DFT results

a-SiO<sub>2</sub> slab with 4.1 surface OH per nm², reaction O-H* + MoO2Cl2 → O-MoO2Cl* + HCl at a full inhibitor layer of dichlorodimethylsilane (bound by SiMe2Cl2 + H* → SiC2H6Cl* + HCl; 2.8 per nm²), 1.45 nm² periodic slab model; optB88-vdW//r2SCAN+rVV10 (remark: not checked against measurements; one patch of a glass that a learned potential made; the slab has a lower form); ΔE<sub>TS</sub> (vs. separated reactants): 0.38 eV; surface reaction barrier starting from the adsorbed state: 0.93 eV; energy of the adsorbed products relative to the separated reactants: 0.17 eV; energy of the separated products relative to the separated reactants: 0.23 eV
InP, In-site Li, most stable configuration of each charge state; r²SCAN; relaxation volume for q = -1, E<sub>F</sub> at the VBM: -8.3 Å3; defect relaxation volume in charge state -1 at E<sub>F</sub> = E<sub>CBM</sub>: -22.0 Å3; linear strain dependence of the formation energy under in-plane biaxial tension on (001), defect charge -1, Fermi level pinned at the valence band edge: 32 meV/%; lowest slope of formation energy vs. tensile strain among defect orientations, uniaxial stress along [110], charge -1, Fermi level at the valence band maximum: -2 meV/%; max. dE_f/dε over orientations (uniaxial stress ∥ [110], tensile ε > 0, q = -1, E<sub>F</sub> = E<sub>VBM</sub>): 34 meV/%